Computed values

Q: What does optPBE-vdW give for CoNi7 (space group P-6m2)?
A: The density of states within about 0.4 eV of the Fermi level is 1.545 states/eV per atom, the spin polarisation near the Fermi level is -69.92 % and the largest spin moment on one atom is 1.736 μB.